Simulation summary

With PBEsol, we obtain for Rb2Sb2STe2Se in P1 a softest optical mode frequency at q = 0 (negative if unstable) of 23.85 cm^-1.
Calculations on In₄AlPBi₄ in I4̄m2, no. 119 with r2SCAN yield a softest optical mode frequency at q = 0 (negative if unstable) of 24.25 cm^-1.
With PBEsol+D3(BJ), we obtain for AlBAs₂ in P4̄m2, no. 115 (+0.75% (001) biaxial strain) an energy relative to the unstrained structure of 1.046 meV per atom and an avg. in-plane stress (+ = tension) of 1.296 GPa.
Calculations on ordered Mg₀.₅Zn₀.₅O in P4/nmm, no. 129 (+1.5% axial strain in the [100] direction) with r2SCAN yield an energy relative to the unstrained structure of 1.689 meV per atom and a uniaxial tensile stress (negative in compression) of 3.855 GPa.